Simulation summary

Within B2GP-PLYP-D3(BJ)//ωB97X-D3(BJ), gaseous TaMe2 (name: dimethyltantalum) (remark: not checked against measurements; spin-contaminated; a ground state's spin is unsure) is found to have an adiabatic electron affinity of 0.44 eV.
Within PBEsol on HSE06 geometries, Ti on Si's site next to a vacancy of C in 4H-SiC (space group P63mc) (4H polytype, charge -1, spin 1/2, on the hexagonal site of C and the quasi-cubic site of Si, about Cs symmetry, nucleus: C with 4 Si at 1.86 to 1.89 Å, 3.61 Å from the atom with the most spin, mean of 2 alike) is found to have a ¹³C isotropic hyperfine parameter a$_{iso}$ of 5.40 MHz, a ¹³C anisotropic hyperfine parameter b (A∥ = a + 2b) of 1.73 MHz and a local spin population from Voronoi analysis of 0.015 electrons.